low-density a-InGaZnO4 model with ρ = 5.24 g·cm⁻³, O atom (bonded to 4 Zn; 3.15 Å from the defect) at interstitial H (charge -1; as H on metal; nearest metals In at 1.8 Å, Zn at 2.7 Å, Zn at 2.7 Å, Ga at 2.9 Å and Ga at 3.3 Å) by DFT-r2SCAN (remark: such values missed their lab check; a learned potential made the glass; usually not the lowest form at this charge) -> quadrupole coupling C_Q of ¹⁷O 1.27 MHz, field-gradient asymmetry η 0.24